First-principles data

Task: estimate the r2SCAN ΔSCF on r2SCAN+rVV10 geometries result for a surface Hf atom (bonded to 6 O, and to C of the adsorbate; 1.1 Å below the adsorbate-free surface's top heavy atom) beside intact adsorbed CO on hydroxylated monoclinic HfO2 (001) facet with 7.6 μ-OH groups per nm² (surface concentration Γ = 0.95 nm⁻²) (remark: its lab check passed, but had no case like this; its calibration, in a metal, may not carry over; less sure for a transition metal in a compound).
Answer: Hf 4f7/2 BE (vs. E_vac of the adsorbate-free surface, one-point calibration to experiment) 21.44 eV